Simulation summary

SrYON (space group Pbcm) by hybrid DFT (HSE06) → computed band gap Eg 2.29 eV
MgNiCo3O8 (space group R-3m) by hybrid DFT (HSE06) → computed band gap Eg 2.37 eV
beta-tridymite SiO2 (space group P63/mmc) by hybrid DFT (HSE06) → computed band gap Eg 7.16 eV [measured: SiO2 (quartz, P3121): band gap 9.0 eV (approximate)]
Rb2ZnF5 (space group P4/mmm) by hybrid DFT (HSE06) → computed band gap Eg 1.68 eV
InSn2Br5 (space group I4/mcm) by hybrid DFT (HSE06) → computed band gap Eg 2.80 eV
(H3O)F (space group Pnma) by hybrid DFT (HSE06) → computed band gap Eg 9.19 eV
Cs2CeSc2S6 (space group C2/m) by hybrid DFT (HSE06) → computed band gap Eg 2.45 eV
YScGa4 (space group Immm) by DFT (r2SCAN) → computed band gap Eg 0.00 eV
CaFe5O7 (space group P21/m) by hybrid DFT (HSE06) → computed band gap Eg 1.05 eV
Ba4BiTe3 (space group Pm-3m) by hybrid DFT (HSE06) → computed band gap Eg 0.00 eV
RbNbOBr2Cl2 (space group C2) by hybrid DFT (HSE06) → computed band gap Eg 3.03 eV
Mg3Ti4(PO4)6 (space group P-1) by hybrid DFT (HSE06) → computed band gap Eg 2.83 eV